r2SCAN run on Ba3(BO3)2 [No. 167] finished: net magnetic moment = 0.00 μB/atom
r2SCAN run on Ag2AlBS4 [No. 82] finished: lattice thermal conductivity along a at 300 K by the Boltzmann equation in r2SCAN = 1.28 W/(m K), lattice thermal conductivity along b at 300 K by the Boltzmann equation in r2SCAN = 1.28 W/(m K), lattice thermal conductivity along c at 300 K by the Boltzmann equation in r2SCAN = 1.16 W/(m K), free path beyond which half of the heat is carried at 300 K by the Boltzmann equation in r2SCAN = 5.2 nm, mean lattice thermal conductivity with one isotope of each element at 300 K by the Boltzmann equation in r2SCAN = 1.25 W/(m K), share of the heat-carrying phonons' scattering that is by four-phonon collisions at 300 K by the Boltzmann equation in r2SCAN = 28.4 %
the Boltzmann equation for a metal (r²SCAN, scaled by Ziman's formula, with PBEsol's spin-orbit correction) run on HfSi2 [No. 70], spin-orbit: if heavy finished: phonon-limited resistivity at 77 K by Ziman's formula in r2SCAN, with any correction for spin-orbit coupling = 1.25 μΩ cm
r2SCAN run on Fe5GaGe2 [No. 63] (remark: the magnetic order is undecided) finished: largest atomic moment = 2.92 μB, magnetisation = 0.89 T, size of the spin polarisation at Fermi level = 45 %, lead of parallel spins over the best other order = -18 meV per magnetic atom
r2SCAN run on MgFe6Ge6(0001) surface [No. 191] finished: surface energy = 1.30 J/m2
HSE06 run on Ag2HgGeS4 [No. 33] finished: calculated band gap = 1.52 eV
r²SCANh run on BiScO4 [No. 13] finished: net magnetic moment = 0.00 μB/atom
r2SCAN run on Cd2Sn2SbP3 [No. 5] finished: lattice thermal conductivity in its best direction at 300 K by the Boltzmann equation in r2SCAN = 9.80 W/(m K)
r2SCAN run on Fe5IrSi2 [No. 115] finished: largest atomic moment = 2.82 μB, magnetisation = 1.46 T, size of the spin polarisation at Fermi level = 26 %, lead of parallel spins over the best other order = 53 meV per magnetic atom
r2SCAN run on Ti4MoN4 [No. 87] finished: width of the hyperbolic range of photon energy = 0.00 eV, chroma C* = 3, lightness L* = 83, redness a* = 0.00, yellowness b* = 3, least plasma energy over polarisations = 2.46 eV
r²SCAN+rVV10, with independent particles run on Sc2BiTe [Pbcm] finished: film's extinction coefficient k at 365 nm = 1.75, film's refractive index n at 365 nm = 2.84
r²SCAN+D4 with the gap of HSE06, with independent particles run on rhombohedral Sb2Se3 [R-3m] finished: film's extinction coefficient k at 193 nm = 1.55, film's refractive index n at 193 nm = 0.91
r²SCAN+rVV10 run on LaAuSn [No. 186] finished: bulk modulus = 79 GPa
r2SCAN run on La2(CN2)3 [R-3c], (01-12) surface finished: ionization energy = 5.68 eV
r2SCAN run on SrHfO3 [No. 62] finished: electronic permittivity by r2SCAN = 4.08
r2SCAN run on rock-salt NdSe [Fm-3m] finished: phonon-limited resistivity at 300 K along the best direction in r2SCAN = 30.73 μΩ cm